Calculated properties

r²SCAN+rVV10 gives a slab model of the tetragonal ZrO2 (101) surface (P42/nmc, free-standing, 6 cation layers) (indexed on a 3.6 × 3.6 × 5.2 Å cell, bare, doped with 1 Y for Zr and 1 interstitial H per 45 Å² cell, dopants in the middle layers) (remark: not checked against measurements; the doped film is only metastable) an average ECN of Y of 7.8, a mean Y bond distance of 2.348 Å, a mean Y Bader charge of 2.26 e, a shortest interatomic distance between Y and H of 2.95 Å and a change in bond vectors far from the dopant atoms (mean) of 0.12 Å.